Simulation summary

[r²SCAN+SOC] TiPtNiZn (I-4m2), neutral Zn monovacancy (VZn), cell size N_atoms = 32 (remark: doubtful: the average over energy may be far from the value at the Fermi level itself, and can even change the other way): density of states N(E) averaged over approximately E_F ± 0.4 eV = 0.459 states/eV per atom
[HSE06 hybrid DFT] FeNi3Ga12 (Amm2): density of states N(E) averaged over approximately E_F ± 0.4 eV = 0.254 states/eV per atom
[DFT-LDA] Ni5Ga6 (C2/m), neutral O at an interstitial site (O(i)), cell size N_atoms = 33: density of states N(E) averaged over approximately E_F ± 0.4 eV = 0.403 states/eV per atom
[OFR2] La2Ru3Ni (R-3m), neutral Ru antisite on the La site (RuLa), cell size N_atoms = 24: density of states N(E) averaged over approximately E_F ± 0.4 eV = 1.111 states/eV per atom
[r²SCAN-L] 2H-NbS2 (P63/mmc), W substituting for Nb, 1 in 8 (remark: doubtful: the cells may differ in a second way, such as a distortion that only some of them made, so their differences needn't come from the stated change): density of states N(E) averaged over approximately E_F ± 0.4 eV = 0.614 states/eV per atom
[PBEsol+D3] SrCu2AsSb (P4/nmm): density of states N(E) averaged over approximately E_F ± 0.4 eV = 0.352 states/eV per atom
[r2SCAN meta-GGA] Sr2Ir3PtGa4 (P-4m2), neutral Pt antisite on the Ir site (PtIr) (4-fold site), cell size N_atoms = 30: density of states N(E) averaged over approximately E_F ± 0.4 eV = 0.376 states/eV per atom
[HISS] Sn5Ge11 (P1), neutral Ge monovacancy (VGe) (site 11 of 11), cell size N_atoms = 48 (remark: doubtful): density of states N(E) averaged over approximately E_F ± 0.4 eV = 0.141 states/eV per atom
[rMS-RPBEl] MoWPt4 (P6/mmm): density of states N(E) averaged over approximately E_F ± 0.4 eV = 0.753 states/eV per atom
[HSE06 hybrid DFT] Ba2Zn2Al (C2/m), substitutional Ag on the Zn site (AgZn) (9-fold site), sublattice concentration 1/12 (remark: doubtful: it relaxed to a cell whose proportions differ from the given one's by over 8%): density of states N(E) averaged over approximately E_F ± 0.4 eV = 0.684 states/eV per atom
[r²SCAN+SOC] Sc4GeTe3 (Cmmm), substitutional Sb on the Ge site (SbGe), sublattice concentration 1/4: density of states N(E) averaged over approximately E_F ± 0.4 eV = 0.530 states/eV per atom
[vdW-DF-cx] Mg2RhAl3 (P63/mmc): density of states N(E) averaged over approximately E_F ± 0.4 eV = 0.386 states/eV per atom